When the point defect F_C (site 1 of 3) in 6H-silicon carbide (1 out of 24) is calculated with GGA-PBEsol (remark: doubtful), the total magnetic moment per cell is 0.289 μB and the largest atomic spin magnetic moment is 0.008 μB.

We ran DFT-LDA on the Ga4Ir2Sc (0001) surface [R-3m] (20.7 Å slab) and found that its work function is 4.41 eV.

When the neutral point defect V_Te in IrLa6Te2 [P31m] (27-atom supercell) is calculated with MVS, the density of states within about 0.4 eV of the Fermi energy is 1.099 states/eV per atom.

We ran rev-vdW-DF2 on a sheet of Pb2SBr2 [Cmcm] (1 layer) and found that its electron affinity χ is 3.64 eV.

We ran GGA-PBEsol on a neutral F vacancy (next to 1 Bi, 8 F, 2 Hg and 1 Na) in NaHgBiF6 [P3] (27-atom cell) and found that its total magnetic moment per cell is 1 μB and its largest atomic spin magnetic moment is 0.262 μB.

When the AlCu3Ti2 (010) surface [Cmmm] (6.3 Å slab) is calculated with AM05, the work function is 3.36 eV.

When the (100) surface of Hf2CuIn [I4/mmm] (11.0 Å film) is calculated with HSE (remark: doubtful: it includes the strain energy of another functional's geometry), the surface formation energy is 1.72 J m⁻².

We ran PBEsol+D3 on the (010) surface of Al5As3Sb2 [Imm2] (10.4 Å film) and found that its electron affinity χ is 4.56 eV.

We ran GGA-PBEsol on the neutral point defect V_Ge (site 1 of 2) in SnNb5Ge2 [Fmmm] (32-atom supercell) and found that its density of states within about 0.4 eV of the Fermi energy is 0.496 states/eV per atom.

We ran r²SCAN on the neutral point defect V_Zn (next to 3 S and 1 Te) in ordered ZnS0.5Te0.5 [R3m] (32-atom simulation cell, with respect to the elemental phases) (remark: doubtful) and found that its ΔEf is 2.66 eV.

When the Hg2MgSSe2 (010) surface [Cmc2_1] (10.9 Å slab) is calculated with DFT-LDA, the calculated bandgap is 0.93 eV.

When the neutral point defect Sb_As (site 2 of 3) in ordered Ga0.5Al0.5As0.5Sb0.5 [P1] (36-atom supercell) is calculated with HSE, the calculated widest gap in the density of states around EF is 1.122 eV and the calculated occupied-unoccupied gap is 1.122 eV.